r2SCAN+rVV10 gives trigonal Sr3Al2MoO9 (P-3m1) (remark: doubtful: it includes the strain energy of another functional's geometry) a ΔH_f of -3.19 eV/atom.
mBEEF predicts that tetragonal ScNbSi (I4/mmm) (remark: doubtful: it includes the strain energy of another functional's geometry) has a ΔH_f of -0.61 eV/atom.